Computed values

At the SevenNet-l3i5 (machine-learned potential) level, ordered Hf0.75Zr0.25Ta0.5Nb0.5Ge in #5 shows a volume of 18 Å³/atom. At the DFT (PBEsol) level, TaRuIrCo in #47 shows a volume of 14 Å³/atom. According to DFT (PBEsol), Sb3As in R-3m has a volume of 28 Å³/atom. At the PET-OMat-S (machine-learned potential) level, Ru2Ni4AlGe5 in I4/mmm shows a volume of 13 Å³/atom.